[rMS-RPBEl] orthorhombic MgSnPAs in I2₁2₁2₁, no. 24 (remark: doubtful: it includes the strain energy of another functional's geometry): E_form = -0.33 eV/atom
[DFT-PBEsol] Ga2PBi in P3m1: atomic volume = 25.5 Å³/atom
[MS0] tetragonal TaNi in P4/mmm, no. 123: electronic DOS in a window of about ±0.2 eV centered on the Fermi energy = 0.902 states/eV per atom, average band velocity magnitude at E_F = 4.497 10⁵ m/s
[DFT-r2SCAN] cubic VCoSi in F-43m, no. 216, +0.8% (001) biaxial strain (remark: without LO-TO splitting): ω_max(Γ) = 373 1/cm